Calculations on FeGa (Cmcm) with PBEsol+SOC (remark: not the ground state) yield a D(E) averaged from about 0.2 eV below to about 0.2 eV above EF of 0.910 states/eV per atom, a largest on-site spin moment of 2.016 μ_B and a maximum absolute local orbital moment of 0.075 μ_B. Calculations on Nb2GaC (R3m) with LDA yield a D(E) averaged from about 0.2 eV below to about 0.2 eV above EF of 0.397 states/eV per atom and an average Fermi velocity of 4.713 10⁵ m/s. Calculations on YCuMnGe2 (I-4m2) (+0.75% uniaxial strain along [110]) with r²SCAN+rVV10 yield a D(E) averaged from about 0.2 eV below to about 0.2 eV above EF of 0.398 states/eV per atom, a spin polarisation in the vicinity of the Fermi level of -36.15 %, a largest on-site spin moment of 3.626 μ_B, a ΔE vs. the undeformed cell of 0.406 meV atom⁻¹ and an applied uniaxial stress (σ > 0 for tension) of 1.016 GPa. Calculations on 1T-tantalum disulfide with r²SCAN-L yield a D(E) averaged from about 0.2 eV below to about 0.2 eV above EF of 0.528 states/eV per atom and an average Fermi velocity of 5.051 10⁵ m/s. Calculations on AgAuS2 (C2/m) (+2% uniaxial strain along [100], other dimensions held) with PBEsol+D3 yield a D(E) averaged from about 0.2 eV below to about 0.2 eV above EF of 0.125 states/eV per atom. With vdW-DF3-opt1, we obtain for Sc2RuNi (P4/mmm) a D(E) averaged from about 0.2 eV below to about 0.2 eV above EF of 0.419 states/eV per atom. With r²SCAN+D3(BJ), we obtain for ZrTe2S (P21/m) (on the lattice of TiTe2S) a D(E) averaged from about 0.2 eV below to about 0.2 eV above EF of 0.191 states/eV per atom. With r²SCAN, we obtain for Ti2Ag4Ni2B (I4/mmm) (on the lattice of Ti2Rh4Ni2B) a D(E) averaged from about 0.2 eV below to about 0.2 eV above EF of 0.794 states/eV per atom, a spin polarisation in the vicinity of the Fermi level of 46.53 % and a largest on-site spin moment of 1.266 μ_B. With r²SCAN+SOC, we obtain for Fr2WOCl5 (I4mm) (at 2 GPa) a D(E) averaged from about 0.2 eV below to about 0.2 eV above EF of 0.462 states/eV per atom. Calculations on SnPbGe2 (Pmc21) (-1.6% biaxial strain in the (001) plane) with AM05+SOC yield a D(E) averaged from about 0.2 eV below to about 0.2 eV above EF of 0.100 states/eV per atom. Calculations on CaRhPtO6 (P312) with PBEsol yield a D(E) averaged from about 0.2 eV below to about 0.2 eV above EF of 0.455 states/eV per atom, a spin polarisation in the vicinity of the Fermi level of -17.72 %, a Hill shear modulus of 43.91 GPa, an E_VRH of 115.6 GPa, an elastic constant C11 of 217.7 GPa and an elastic constant C12 of 119.7 GPa. With MS2, we obtain for Zr2VC2N (P-3m1) a D(E) averaged from about 0.2 eV below to about 0.2 eV above EF of 0.219 states/eV per atom.